Simulation summary

crystal & symmetry & case & method & lattice constant a [angstrom] & lattice constant b [angstrom] & cell length c [angstrom] & density ρ [g/cm3] & mean NN distance [angstrom] & min. O–1NN distance [angstrom] \\
\hline
Ta6O (tantalum oxide) & C2/m & at a pressure of 10 GPa & DFT (r2SCAN) & 4.816 & 9.501 & 4.809 & 16.72 & 2.146 & 2.037 \\